| Formula | Symmetry | Case | Theory | Remark | Result |
|---|---|---|---|---|---|
| rutile-type TiO$_{2}$ with 1 Hf substituted for Ti per 8 formula units | - | (110) film clamped to the lattice of IrO2, space group Imm2, the ideal rutile cell's axes a ≤ b | PBEsol | not checked against measurements; functionals give different space groups; for one orientation of the dopants | lattice parameter along the a axis 4.515 Å; unit-cell dimension b 4.515 Å; lattice constant c 3.154 Å; volume per f.u. 32.15 Å^3; max. cell-angle deviation from 90° 0.4 deg |
| amorphous In-Ga-Zn oxide (In:Ga:Zn = 1:1:4) | - | O atom (bonded to 1 Ga and 3 Zn at 1.87 to 2.04 Å), defect-free, quenched sample 1 | LAK on r2SCAN geometries | such values missed their lab check; a learned potential made the glass; the sign means little, as η is near 1 | ¹⁷O quadrupole coupling C_Q (eQV_zz/h) 1.63 MHz |
| bare copper(111) | - | reaction Ru(EtCp)2 → Ru(EtCp)* + EtCp* (Ru(EtCp)2 = bis(ethylcyclopentadienyl)ruthenium) at a full inhibitor layer of benzenethiol (bound by PhSH → C6H5S* + ½ H2; 5.4 per nm²), less one molecule per cell,, 1.48 nm² cell, gas at 10 Pa | transition-state theory on r2SCAN+rVV10 | not checked against measurements; a surface atom is drawn up, over an unknown barrier; from a constrained structure, not a true saddle; the final products' energy is unknown; with estimated vibrations | log₁₀ of the net reaction rate per surface site (s⁻¹) at 150 °C, side reactions ignored -40.5; log₁₀ of the net reaction rate per surface site (s⁻¹) at 250 °C, side reactions ignored -32.9; log₁₀ of the net reaction rate per surface site (s⁻¹) at 350 °C, side reactions ignored -27.6 |
| cleavage of boron from surface-bound BBB, with B2 and B both staying adsorbed, on RuAl(100) terminated by aluminum | - | - | rev-vdW-DF2 | this method missed its lab check; the saddle has no imaginary mode on a rigid slab | activation energy (E$_{a}$) relative to the adsorbed reactant state 1.88 eV |
| amorphous SiO$_{2}$ with a surface OH density of 4.1 nm⁻² | - | etch step (*O)SiCl3 + HCl(g) + H2O(g) → *OH + H2O(g) + SiCl4(g) (HCl breaking the last Si-O back bond, with H2O as the proton's relay; once the site has reacted with 2 HCl), at the Si that starts bonded to O at 1.61, Cl at 2.01, Cl at 2.03 and Cl at 2.04 Å, whose 1.61 Å bond breaks, 1.45 nm² cell | rev-vdW-DF2//r2SCAN+rVV10 | not checked against measurements; one patch of a glass that a learned potential made; one site of one small amorphous model; the surface is metastable, as it has a lower form | E$_{rxn}$ (non-interacting products minus non-interacting reactants) 0.20 eV; relative energy of the adsorbed product state (separated reactants = 0) -0.37 eV; combined desorption energy of the two volatile products 0.57 eV |
| gas-phase electron-impact dissociative ionization e + CCl$_{2}$BrI → CClBrI⁺ + Cl + 2e | - | - | B2GP-PLYP-D3(BJ)//ωB97X-D3(BJ) | this method's mean absolute error is over its lab check's limit | E$_{th}$ (thermochemical, 0 K) 10.47 eV |
| Sn-doped antipolar orthorhombic Pbca HfO$_{2}$ with 3.12% of the cation sites occupied by Sn | - | stress-free, one quasi-random Hf31SnO64 cell | LDA | not checked against measurements | E − E_Pca2_1 -18.2 meV per formula unit |
| amorphous In-Ga-Zn-O (In:Ga:Zn = 5:1:3) | - | O atom (bonded to 1 In, 1 Ga and 1 Zn; 3.25 Å from the defect) at interstitial H (charge +1; as a hydroxyl; nearest metals Ga at 2.4 Å, Zn at 2.5 Å, Zn at 2.6 Å, Zn at 3.1 Å and Ga at 3.2 Å) | r2SCAN | not checked against measurements; a learned potential made the glass; includes a lasting rearrangement of the glass; without the cell's charged background, about 0.2 eV higher per unit of positive charge; with the core hole its sign may differ | initial-state contribution to the O 1s binding energy shift from the average over O atoms in the defect-free film -0.52 eV; initial-state contribution to the O 1s binding energy shift, referenced to the same atom with no defect present 0.12 eV |
| the reaction Al(acac)(CH3)* → Al(acac)* + CH3* on Mo(321) | - | acac: acetylacetonate | rev-vdW-DF2 | this method puts whole depositions too far uphill | ΔE$_{r}$ (each adsorbed species calculated separately) -0.58 eV |
| homonuclear pair of neutral molybdenum atoms in isolation | - | lowest electronic state found | scalar-relativistic r2SCAN | - | ε$_{HOMO}$(R = 0.7 Å) -2.74 eV; ε$_{HOMO}$(R = 0.8 Å) -3.34 eV; ε$_{HOMO}$(R = 0.9 Å) -3.55 eV; ε$_{HOMO}$(R = 1 Å) -3.60 eV; ε$_{HOMO}$(R = 1.1 Å) -3.63 eV; ε$_{HOMO}$(R = 1.2 Å) -3.67 eV |
| O interstitial in amorphous In-Ga-Zn-O (In:Ga:Zn = 1:3:6) | - | at a site where it rests at charge 0 as a peroxide ion, with O bonded to Zn at 1.92 Å, Zn at 1.95 Å, Zn at 2.24 Å, and O bonded to Zn at 1.98 Å, Zn at 2.10 Å | HSE06 | a learned potential made the glass; not checked against measurements, and a related check on crystals missed; a single hole may be bound too weakly; one site in one model; includes a lasting rearrangement of the glass | (0/−) CTL below the CBM 0.64 eV; (−/2−) CTL below the CBM 1.56 eV; acceptor ionization energy (0/−) 2.23 eV; (−/2−) CTL above the VBM 1.31 eV |
| amorphous In-Zn oxide (In:Zn = 5:1) | - | O atom (bonded to 3 In and 1 Zn; 2.97 Å from the defect) at an O vacancy (charge 0; the missing O was bonded to 4 In; nearest metals In at 2.0 Å, In at 2.1 Å, In at 2.3 Å, In at 2.4 Å and In at 3.5 Å) | r2SCAN | such values missed their lab check; a learned potential made the glass; it may ionize in a larger cell | ¹⁷O quadrupole coupling C_Q (eQV_zz/h) -2.64 MHz; electric field gradient asymmetry parameter 0.84 |
| PO adspecies on the Si termination of NbSi$_{2}$(10$\bar{1}$2) | - | - | rev-vdW-DF2 | this method missed its lab check; some starts fell apart, so it may be short-lived | ΔE$_{form}$ with H$_{2}$O, PH$_{3}$ and H$_{2}$ gases as the energy reference -1.34 eV |
| free-standing ($\bar{1}$11) slab of monoclinic (P21/c) HfO$_{2}$ with 5 cation layers | - | with 3 H2O taken up on each face per 44 Å² cell | r2SCAN+rVV10 | this method missed its lab check | surface energy per unit area (mean of both faces, relative to the crystal and free H2O at 0 K) -0.1 J/m2; adsorption energy per H$_{2}$O relative to the bare film (negative if favorable) -1.426 eV |
| ZnO (zinc oxide) | P6$_{3}$mc | Zn-site Al at the (11$\bar{2}$0) prism-plane stacking fault, with a shift of 1/2[1-101], charge +1 | r2SCAN | not checked against measurements | ΔE$_{seg}$ (site adjacent to the fault plane, nearest position, negative = segregation favored) 0.085 eV; segregation energy at the lowest-energy site near the fault (negative = bound) -0.110 eV |
| bare tungsten(110) | - | isopropoxodimethylaluminium adsorbed on a full inhibitor layer of (dimethylamino)trimethylsilane (bound by SiMe3(NMe2) → SiC5H14N* + ½ H2; 2.0 per nm²), 1.48 nm² cell | transition-state theory on optB88-vdW//r2SCAN+rVV10 | not checked against measurements; with estimated vibrations | Arrhenius activation energy of molecular desorption at 250 °C 0.57 eV; log10 k$_{des}$ (k$_{des}$ in s⁻¹) for desorption of the intact molecule at 150 °C 10.8; log10 k$_{des}$ (k$_{des}$ in s⁻¹) for desorption of the intact molecule at 250 °C 12.1; log10 k$_{des}$ (k$_{des}$ in s⁻¹) for desorption of the intact molecule at 350 °C 13.0 |
| vacancy-compensated Be-doped wurtzite GaN (Be on 18.8% of cation sites, vacancies on 6.25% of N sites) | - | stress-free, one quasi-random Ga39Be9N45 cell, lowest unconstrained path found for polarization reversal in 48 formula units | HSE06 on r2SCAN+rVV10 geometries | not checked against measurements | polarization reversal barrier 93.8 meV per formula unit |
| Pca2_1 ZrO$_{2}$ (101) slab in vacuum (8 cation layers) | - | polar axis c, in-plane lattice relaxed, with areas as cut, bare, faces named by its polarization as cut | HSE06 on r2SCAN+rVV10 geometries | not checked against measurements; the film left that phase as it relaxed, and what it became depends on the search | slab energy in excess of the bulk crystal divided by the total area of both surfaces 1.678 J/m2; total energy relative to the bulk m-phase (P21/c) 548.2 meV per cation; ΔE$_{vac}$ (P+ surface minus P− surface) -1.16 eV |
| gas-phase dissociation nPrNH2 → NH2CH2CH2 + CH3 | - | parent molecule: propylamine | CCSD(T)//ωB97X-D3(BJ) | not checked against measurements | bond dissociation energy at 0 K 3.77 eV |
| Si-centred dangling bond with O₂Si back-bonds near the interface of SiO$_{2}$ on Si(001), model #2 | - | 0.9 Å into the amorphous SiO2 from interface 1, total charge -1, reaction: Si-H + H in a bond of the channel → bare Si + H2 | HISS + transition-state theory with a kT/h prefactor | one path at one site in one model; the bonds that change differ from those named; an end point may not be fully relaxed; more than one step, with one saddle converged; the same calculation in HSE06 missed its lab check | log10 k$_{f}$ (k$_{f}$ in s⁻¹, ZPE-corrected) at 125 °C -3.4; log10 k$_{f}$ (k$_{f}$ in s⁻¹, ZPE-corrected) at 400 °C 3.5 |
| Si0.5Ge0.5(100)-(2×1), with one Cl on each dimer atom | - | etch step (*Ge)SiCl3 + *Ge-Cl → *Ge-*Ge + SiCl4(g), where the two that stay were already bonded before the step (SiCl4 leaving, with a neighbour's Cl; once the site has reacted with 2 HCl), at the Si that starts bonded to Cl at 2.03, Cl at 2.03, Cl at 2.04 and Ge at 2.43 Å, whose 2.43 Å bond breaks, 1.22 nm² cell | RPBE//r2SCAN+rVV10 | not checked against measurements; includes the strain of a crowded layer; one random arrangement of the alloy | reaction energy (to the separated products, at the best site found) -1.48 eV |
| Cl loss from SiCl$_{3}$N(C(CH$_{3}$)(NCH$_{3}$))(CH$_{3}$)* to give SiCl$_{2}$N(C(CH$_{3}$)(NCH$_{3}$))(CH$_{3}$)* + Cl* on the Ru/Si-terminated (110) facet of RuSi (CsCl prototype) | - | - | harmonic transition-state theory on rev-vdW-DF2 | this method missed its lab check on barriers | log10 of the backward rate constant in site⁻¹ s⁻¹ at 300 °C and unit coverages -5.2; log₁₀ of the surface reaction probability per collision from the gas phase at 300 °C -7.7 |
| reaction Mo(N(CH3)2)4* → Mo(N(CH3)2)3* + N(CH3)2* on Si-terminated tetragonal MoSi2(112) precovered with 3.6 N(CH3)2 per nm² | - | 1.65 nm² cell | r2SCAN+rVV10//rev-vdW-DF2 | the same calculation in rev-vdW-DF2 missed its lab check on clean surfaces' barriers; DFT didn't follow the whole path | activation energy (E$_{a}$) relative to the adsorbed reactant state 1.75 eV; transition-state energy referenced to the vapor-phase reactant 0.94 eV |
| amorphous In-Ga-Zn-O (In:Ga:Zn = 1:3:2) | - | O atom (bonded to 1 In, 1 Ga and 1 Zn at 1.84 to 2.16 Å), defect-free, quenched sample 3 | HSE06 on r2SCAN geometries | such values missed their lab check; a learned potential made the glass | ¹⁷O quadrupole coupling C_Q (eQV_zz/h) 4.96 MHz |
| amorphous Ta2O5 with 4.7 OH per nm² | - | reaction O-H* + O-Hf(NMe2)3* → (O)2Hf(NMe2)2* + HNMe2 (later ligand exchange; following O-H* + Hf(NMe2)4 → O-Hf(NMe2)3* + HNMe2; the grafted Hf is bonded to one O and one OH of the surface), 1.27 nm² cell | r2SCAN+rVV10 | this method missed its lab check on barriers; one patch of a glass that a learned potential made | E$_{a}$ (relative to the path's starting point) 0.79 eV; barrier for the back reaction of the adsorbed products 1.22 eV; overall barrier height, largest energy difference between any state and a later, higher one, counting desorption 1.82 eV |
| bare cobalt(0001) | - | reaction Hf(NMe2)4 → Hf(NMe2)3* + NMe2* (Hf(NMe2)4 = tetrakis(dimethylamido)hafnium) at a full inhibitor layer of 3-hexyne (bound by hexyne → C6H9* + ½ H2; 3.4 per nm²), 1.47 nm² cell, gas at 10 Pa | transition-state theory on optB88-vdW//r2SCAN+rVV10 | not checked against measurements; from a constrained structure, not a true saddle; the final products' energy is unknown; with estimated vibrations | log₁₀ of the net reaction rate per surface site (s⁻¹) at 150 °C, side reactions ignored -38.4; log₁₀ of the net reaction rate per surface site (s⁻¹) at 250 °C, side reactions ignored -32.1; log₁₀ of the net reaction rate per surface site (s⁻¹) at 350 °C, side reactions ignored -27.8 |
| Ni(PF3)2 adsorbed on Ni/Si-terminated NiSi(111) | - | - | rev-vdW-DF2 | - | closest Ni(ads)–Si(surf) contact 2.32 Å; shortest bond from adsorbate Ni to surface Ni 2.77 Å; d$_{max}$(Ni-P) within the adsorbate 2.12 Å; F–P bond length in the adsorbate 1.58 Å |
| third transition state in the aqueous cleavage of the Si-O bond of SiF3-OB(OH)3⁻ (a cluster model of borosilicate glass) by OH⁻ | - | 3 further explicit waters, etchant at 1 mol/L, associative path; at this point: 2 H transfers | B3LYP-D4/C-PCM | continuum solvation is poor at so high a charge | silicon–oxygen separation along the bond to the leaving group 1.773 Å; imaginary frequency magnitude 777 cm⁻¹ |
| vacant O site near the boundary between non-crystalline HfO$_{2}$ and non-crystalline Al$_{2}$O$_{3}$ | - | 0.3 Å into the amorphous Al2O3 from interface 2, at a site bonded to 1 Al + 2 Hf | TASK | one site in one model; shallow levels aren't counted; the defect moves or rebonds away from this site; a lower structure may be missing | stable charge state at the VBM of amorphous HfO$_{2}$ 2 e; stable charge state at the CBM of amorphous HfO$_{2}$ 0.00 e |
| gaseous ZrCpF | - | name: (cyclopentadienyl)fluorozirconium | ωB97M-V//ωB97X-D3(BJ) | not checked against measurements | ionisation energy (vertical) 6.00 eV; adiabatic IP 5.94 eV; electron affinity (vertical) 0.42 eV |
| Σ51 (117)[1-10] symmetric tilt grain boundary in diamond-cubic Ge | - | - | r2SCAN | may depend on the cell's size | distance from the centre of the largest interstitial void to the nearest atomic nucleus 3.12 Å |
| elementary step CH$_{3}$OH* → CH$_{2}$OH* + H* at the Al/Sc-terminated (111) surface of Al$_{3}$Sc | - | - | rev-vdW-DF2 | this method missed its lab check | activation energy (E$_{a}$) relative to the adsorbed reactant state 1.47 eV; transition-state energy referenced to the vapor-phase reactant 0.58 eV |